Computed values

Formula; Symmetry; Case; measured; Functional; Remark; Result
Ti6Si2B; #189; -; -; DFT (PBEsol); -; square-wire resistivity ρ (w = 8 nm, T = 300 K) 19.8 μΩ cm
Ra3PbO; #221; -; -; r²SCAN with spin-orbit coupling; -; signed inversion gap at the r2SCAN level (positive if normal, negative if inverted) -0.74 eV
Zn3F7; Cmmm; -; -; r²SCAN+rVV10; -; "minimum plasma energy over polarizations 0.43 eV; total solar absorptance of a smooth, flat surface 67 %; Q_LSP (−ε′/ε″) at 633 nm 0.00; R at 633 nm 24 %"
CdSb2S3I2; C2/m; -; -; r²SCAN+rVV10; or more; mh* along the heaviest direction 50 m0
In2Al2AsP3; Pc; -; -; hybrid DFT (HSE06); -; calculated direct band gap 2.32 eV
HgCl; I4/mmm; -; band gap = 3.5 eV; G0W0 with spin-orbit coupling; -; calculated E_gap 4.00 eV
ScSe; P63/mmc; -; -; DFT (r2SCAN); -; "minimum over directions of the r2SCAN phonon-limited resistivity ρ at 300 K 23.30 μΩ cm; resistivity anisotropy ρ_max/ρ_min (r2SCAN) 1.93; ρph(77 K) from Ziman's formula with r2SCAN 4.77 μΩ cm; phonon-limited temperature coefficient of resistivity α (r2SCAN, 300 K) 0.37 % per K; Drude relaxation time at 300 K (r2SCAN) 11.1 fs; r2SCAN plasma frequency 3.59 eV"
Ga3HfN4; #156; -; -; DFT (r2SCAN); -; "⟨ε2^inter⟩ (λ = 800–2500 nm) 4.5; mean absorption cross section per unit volume of a small sphere in water at wavelengths from 700 to 1350 nm 14.0 μm² per μm³; mean absorption cross section per unit volume of a small sphere in water at wavelengths from 400 to 700 nm 14.4 μm² per μm³"
LiMgAgHg; #216; -; -; DFT (r2SCAN); -; formation energy from the elements -0.26 eV atom⁻¹
Lu2TaMoC4; R-3m; -; -; DFT (PBEsol); -; "electron-phonon-coupling-weighted log-average phonon energy 16.8 meV; London magnetic penetration depth of the defect-free crystal 89 nm; coherence length ξ of the defect-free superconductor 17 nm; relative spread of the superconducting gap Δk across the Fermi surface 62 %; product λ⟨ω²⟩ of EPC constant and mean square phonon frequency 1244 meV²"
LaAlBr; #164; -; -; r²SCAN+rVV10; -; "volumetric mass density 4.49 g/cc; E_hull (compound itself excluded from the hull) 18 meV per atom; cohesive energy (E_coh) 4.47 eV atom⁻¹; D(EF) 0.44 per eV per atom"
MoS3; #2; -; -; r²SCAN+rVV10; -; magnetic moment 0.00 μB/atom
GeAsH; R3m; -; -; DFT (PBEsol); -; magnetic moment 0.00 μB/atom
LaAu2; I4/mmm; -; -; DFT (PBEsol); -; "electrical resistivity due to phonon scattering at 300 K along the least resistive direction 17.00 μΩ cm; ρ_max/ρ_min over crystal directions 1.15; phonon-limited electrical resistivity at 77 K from the Ziman formula 4.25 μΩ cm; phonon-limited temperature coefficient of resistivity α (300 K) 0.34 % per K; Drude relaxation time at 300 K 9.0 fs; DFT-PBEsol intraband plasma frequency 5.40 eV"
Y3H2; #194; -; -; r²SCAN+rVV10, from the optical spectrum; -; Drude plasma frequency 2.79 eV
CdAl2SnSb4; #121; -; -; r²SCAN+rVV10; -; magnetic moment 0.00 μB/atom
rammelsbergite (NiAs2); #58; -; -; DFT (PBEsol); -; square-wire resistivity ρ (w = 8 nm, T = 300 K) 27.0 μΩ cm
CaPb2F6; I4/mmm; -; -; DFT (r2SCAN); -; "volumetric mass density 6.56 g/cc; E_hull (compound itself excluded from the hull) 20 meV per atom; cohesive energy (E_coh) 4.54 eV atom⁻¹"
CeSnN; #129; -; -; DFT (r2SCAN); -; "volumetric mass density 6.69 g/cc; cohesive energy (E_coh) 5.14 eV atom⁻¹; D(EF) 0.473 per eV per atom"
Na2GeSeCl2; #31; -; -; r²SCAN+rVV10; -; "electron density-of-states effective mass 0.84 m0; electron effective mass in the lightest direction 0.16 m0; splitting between the lowest and next conduction bands at the conduction band minimum 0.16 eV; valence-band DOS effective mass 0.51 m0; effective hole mass mh* along the direction of smallest mass 0.13 m0; vertical energy spacing from the valence band edge to the next band below 0.14 eV"
LiGeON; #29; -; -; hybrid DFT (HSE06); -; calculated direct band gap 5.12 eV
Nb2In7C; #166; -; -; DFT (r2SCAN); -; "mean absorption cross section per unit volume of a small sphere in water at wavelengths from 700 to 1350 nm 1.8 μm² per μm³; mean absorption cross section per unit volume of a small sphere in water at wavelengths from 400 to 700 nm 7.3 μm² per μm³"
BaGaSi; #187; -; -; rev-vdW-DF2; -; formation energy from the elements -0.50 eV atom⁻¹
PaIrGa2; #63; -; -; DFT (r2SCAN); -; calculated E_gap 0.00 eV
Tl2CaSnS3; #160; -; -; r²SCAN+rVV10; -; "volumetric mass density 5.94 g/cc; cohesive energy (E_coh) 3.78 eV atom⁻¹"
K2TiS3; C2/c; -; -; DFT (r2SCAN); -; electronic part of the relative permittivity (εel) 4.84
Ta2OsPtSn2; #122; -; -; DFT (r2SCAN); -; magnetic moment 0.00 μB/atom
Na2SrHgSb2; #26; temperature: 300; -; DFT (r2SCAN); -; "lattice thermal conductivity along the most conductive direction at 300 K (BTE, r2SCAN) 0.49 W m-1 K-1; r2SCAN BTE phonon thermal conductivity κph in the direction of poorest heat conduction at 300 K 0.32 W m-1 K-1; κph anisotropy ratio (max/min, 300 K, r2SCAN-BTE) 1.54; κL (avg., isotopically pure, 300 K, r2SCAN-BTE) 0.40 W m-1 K-1; mean relative phonon linewidth at 300 K (r2SCAN) 6.6 %; r2SCAN coherence fraction κC/(κP + κC) at 300 K 35 %"
PtSnS; #29; -; -; hybrid DFT (HSE06); -; calculated E_gap 1.04 eV
α-GeSe; #62; -; -; r²SCAN+rVV10, averaged at 300 K; -; direction-averaged hole mass 1.03 m0
OsSbTe; #14; -; -; DFT (r2SCAN); -; magnetic moment 0.00 μB/atom
ScHI2; #71; -; -; r²SCAN+rVV10; -; formation energy from the elements -1.05 eV atom⁻¹